DFT results

| crystal | space group | system | method | remark | result |
|---|---|---|---|---|---|
| AgPdSc₂(1 1 0) surface | P4/mmm, #123 | 9.4 Å film | r2SCAN+D3(BJ)-ATM | - | mean density of states in a window of roughly ±0.2 eV centred on EF 0.818 states/eV per atom |
| PtSrAs | - | thin film exposing the (112̄0) face, about 11 Å thick (on the ordered crystal's own axes), with Na for the outermost Sr | HSE | - | mean density of states in a window of roughly ±0.2 eV centred on EF 0.442 states/eV per atom |
| Rh₅FeMg₄ | P4/mmm, #123 | - | HISS | - | mean density of states in a window of roughly ±0.2 eV centred on EF 0.250 states/eV per atom; spin polarisation in the vicinity of the Fermi level 3.84 %; highest spin magnetic moment among all atomic sites 3.738 μ_B |
| Cu₂HoSi₂(1 0 0) surface | I4/mmm, #139 | 7.8 Å film | GGA-PBEsol | - | mean density of states in a window of roughly ±0.2 eV centred on EF 1.486 states/eV per atom; spin polarisation in the vicinity of the Fermi level -72.02 %; highest spin magnetic moment among all atomic sites 3.667 μ_B |
| Nb₂Ta₂CN(112̄0) surface | P3m1, #156 | 9.3 Å film | r2SCAN+rVV10 | - | mean density of states in a window of roughly ±0.2 eV centred on EF 0.610 states/eV per atom |
| CuNiPd(1 1 0) surface | I4mm, #107 | 7.5 Å film | GGA-PBEsol | - | mean density of states in a window of roughly ±0.2 eV centred on EF 1.488 states/eV per atom; spin polarisation in the vicinity of the Fermi level -67.41 %; highest spin magnetic moment among all atomic sites 0.694 μ_B |
| Ni₄Pd₃Co(1 0 0) surface | I4/mmm, #139 | 9.2 Å film | HISS | doubtful: the cells may be in different spin or electronic states, so their differences needn't come from the stated change | mean density of states in a window of roughly ±0.2 eV centred on EF 0.233 states/eV per atom; spin polarisation in the vicinity of the Fermi level -15.74 %; highest spin magnetic moment among all atomic sites 1.995 μ_B |
| TiNi martensite | - | - | HSE | - | mean density of states in a window of roughly ±0.2 eV centred on EF 0.292 states/eV per atom; mean Fermi velocity ⟨vF⟩ 4.086 10⁵ m/s |
| Ni₃Sr₂(1 0 0) surface | Immm, #71 | 6.3 Å film | GGA-PBEsol | - | mean density of states in a window of roughly ±0.2 eV centred on EF 1.202 states/eV per atom |
| GaZnIr(101̄0) surface | P6̄2m, #189 | 20.5 Å film | EV93 | - | mean density of states in a window of roughly ±0.2 eV centred on EF 0.396 states/eV per atom |
| Zr4PdAg | P4/mmm | - | GGA-PBEsol | - | mean density of states in a window of roughly ±0.2 eV centred on EF 0.507 states/eV per atom; GH 47.84 GPa; E_VRH 127.1 GPa; elastic stiffness coefficient c11 192.7 GPa; elastic stiffness coefficient c12 74.88 GPa; elastic stiffness coefficient c13 109.1 GPa |
| Pd3Bi | Pmma | (100) surface, 11.7 Å film | HSE12 | - | mean density of states in a window of roughly ±0.2 eV centred on EF 0.348 states/eV per atom |
| IrBa₂O₄ | I4/mmm, #139 | - | HSE | - | mean density of states in a window of roughly ±0.2 eV centred on EF 0.410 states/eV per atom |
| RhMnSrGe₂ | - | thin film exposing the (100) face, about 8 Å thick | HISS | - | mean density of states in a window of roughly ±0.2 eV centred on EF 0.360 states/eV per atom; spin polarisation in the vicinity of the Fermi level 11.67 %; highest spin magnetic moment among all atomic sites 4.119 μ_B |
| GaZn₃Cu(0 1 0) surface | Cmcm, #63 | 17.2 Å film | r²SCAN | - | mean density of states in a window of roughly ±0.2 eV centred on EF 0.257 states/eV per atom |
| CuAu₃(101̄0) surface | P6₃/mmc, #194 | 9.7 Å film | r²SCAN | doubtful | mean density of states in a window of roughly ±0.2 eV centred on EF 0.292 states/eV per atom |